Calculated properties

We ran DFT (LDA) on SnGe$_3$SeTe$_3$ (Cm) (+1% (001) biaxial strain) and found that its m$_h$* (harmonic average over directions) is 0.278 m_e.
When rhombohedral Al4C3 (R-3m) (-1.5% biaxial strain in the (0001) plane) is calculated with DFT (PBE), the elastic strain energy is 7.179 meV per atom and the average in-plane stress (tensile positive) is -6.765 GPa.
We ran DFT (PBE) on CaMgFeH6 (F-43m) (+1.5% biaxial strain in the (110) plane) and found that its wavenumber of the lowest-lying optical phonon at the Brillouin zone centre (negative if imaginary) is 169.1 cm⁻¹.
We ran DFT (PBE) on HgIn2S4 (P-42m) (remark: without LO-TO splitting) and found that its highest optical phonon frequency at Γ is 301 cm⁻¹.
We ran DFT (PBEsol) on intermetallic Mn$_2$Fe$_3$Ni$_7$ (Fmmm) and found that its D(E) averaged from about 0.4 eV below to about 0.4 eV above E$_F$ is 1.136 states/eV per atom, its spin polarisation of the electronic states near the Fermi level is -4.82 % and its maximum site-projected spin moment is 2.746 μB.
When Sn$_3$CGe$_2$ (P3m1) is calculated with PET-OMat-S (machine-learned potential), the wavenumber of the lowest-lying optical phonon at the Brillouin zone centre (negative if imaginary) is 35.09 cm⁻¹.
When TaWCrP$_3$ (tantalum tungsten chromium phosphide) (P3m1) is calculated with MACE-MPA-0 (machine-learned potential), the wavenumber of the lowest-lying optical phonon at the Brillouin zone centre (negative if imaginary) is 92.99 cm⁻¹.
When germanium monosulfide (F-43m) is calculated with DFT (PBE), the total energy with respect to the NaCl-type structure is 248.3 meV per atom.
We ran DFT (PBEsol) on Ti$_6$CN$_5$ (C2/m) and found that its D(E) averaged from about 0.4 eV below to about 0.4 eV above E$_F$ is 0.365 states/eV per atom.
We ran PET-OMat-S (machine-learned potential) on HfZrTi$_2$N$_2$ (hafnium zirconium titanium nitride) (P2$_1$) (-1.2% (010) biaxial strain) and found that its elastic strain energy is 4.213 meV per atom and its average in-plane stress (tensile positive) is -2.086 GPa.
We ran PBE0@PBE on PbSn$_2$O$_3$ (lead tin oxide) (P4/nmm) (+1.5% [001] uniaxial strain) and found that its calculated band-gap energy is 1.56 eV.
When WMoS6 (Amm2) is calculated with DFT (PBEsol), the D$_{calc}$ is 3.318 g/cm³, the average nearest-neighbor distance is 2.153 Å, the a is 7.368 Å, the unit-cell parameter c is 5.844 Å and the d$_{avg}$ (S site to first-shell neighbours) is 2.185 Å.